DFT results

Calculations on Sr2Bi2Te5 (P-3m1) with r²SCAN yield a volume of 37.0 Å³ per atom.

With r²SCAN, we obtain for MgZr16As15 (Im-3m) a formation energy of -1.16 eV per atom.

With r²SCAN, we obtain for hexagonal Hf2N2Ti (P6_3mc) a net magnetic moment of 0.00 μB per atom.

With r²SCAN, we obtain for triclinic As2CdGeNa (P-1) a density of 4.83 g/cm³, an energy above competing phases of 24 meV/atom and a cohesive energy of 2.66 eV/atom.

Calculations on Li2MgZnN2 (R3m) with HSE06 yield a calculated least direct gap of 2.64 eV, a density of 3.69 g/cm³ and an energy above competing phases of -3 meV/atom.

Calculations on hexagonal Al3PtZr2 (P6_3/mmc) with r²SCAN yield a density of 7.38 g/cm³, an energy above competing phases of -20 meV/atom, a cohesive energy of 5.53 eV/atom and a states at Fermi level of 0.56 per eV per atom.

Calculations on the (110) surface of BiIn3Te2 (I4/mmm) with the study of adsorption in HSE06+D4 (starting from r2SCAN+rVV10's structures) yield an adsorption energy of CO by HSE06+D4 of -0.14 eV.

Calculations on CuTiF6 (P-1) with r2SCAN+rVV10 yield a largest atomic moment of 0.80 μB, a magnetisation of 0.00 T and a lead of parallel spins over the best other order of -2 meV per magnetic atom.

With r2SCAN+rVV10, we obtain for monoclinic STeZn2 (Cm) a density of 5.15 g/cm³, an energy above competing phases of 48 meV/atom and a cohesive energy of 2.94 eV/atom.

With r²SCAN, we obtain for Co23Rh24PtAs24 (Pm) a shear modulus of 58 GPa and a Young's modulus of 160 GPa.

Calculations on tetragonal FePd7 (I4/mmm) with r²SCAN yield a net magnetic moment of 0.72 μB per atom.

With the study of a defect (r2SCAN, against HSE06's band edges, with one trapped carrier's self-interaction removed), we obtain for Si on N's site in CuBC4N4 (P-43m) a defect's formation energy in mid-gap, under the growth that favours it of 7.14 eV.

Calculations on Mg4PdIn8Sn3As16 (I-4m2) with r²SCAN yield a net magnetic moment of 0.00 μB per atom.

Calculations on rhombohedral BrCl4Na5 (R-3m) with HSE06 yield a calculated band gap of 5.53 eV.

With r²SCAN, we obtain for a (01-13)-oriented trigonal Fe7Ni2 surface (P-3m1) an adsorption energy of whole H2 in r2SCAN of -0.24 eV.

Calculations on monoclinic Mg3Nb2O8 (C2/c) with r²SCAN yield a density of 4.48 g/cm³, an energy above competing phases of 6 meV/atom and a cohesive energy of 6.12 eV/atom.

Calculations on a (001)-oriented tetragonal Mn2P2Ra surface (I4/mmm) (NM calculation) with r²SCAN (remark: may be polar) yield a surface energy of 1.31 J/m².

With r²SCAN, we obtain for monoclinic Ca2GePt2 (C2/c) a density of 8.57 g/cm³, an energy above competing phases of -23 meV/atom, a cohesive energy of 4.91 eV/atom and a states at Fermi level of 0.46 per eV per atom.

With r²SCAN, we obtain for orthorhombic O5Sc2Ti (Cmc2_1) a density of 3.63 g/cm³, an energy above competing phases of -6 meV/atom and a cohesive energy of 7.02 eV/atom.

Calculations on monoclinic Br3Sc2 (C2/m) with vdW-DF3-opt2 yield a formation energy of -1.46 eV per atom.

With HSE06, we obtain for Na2TeO3 (P21/c) a formation energy of -1.49 eV per atom. As measured, Na2TeO3 (P21/c) has a formation enthalpy of -1003 kJ/mol.

Calculations on monoclinic LiN4ReSr2 (P2_1/m) with r2SCAN+rVV10, without spin-orbit coupling, averaged at 300 K, over all directions yield a mean hole mass of 1.98 mₑ.

With r²SCAN, we obtain for tetragonal Ba2InO4 (I4/mmm) a shear modulus of 43 GPa and a Young's modulus of 112 GPa.

Calculations on cubic Cr6Ni16Si7 (Fm-3m) with r²SCAN yield a bulk modulus of 187 GPa.